Computed values

According to HSE, potassium metathiosilicate (space group P-1, triclinic) has a calculated min. direct gap of 4.04 eV and a ρ of 2.00 g cm⁻³.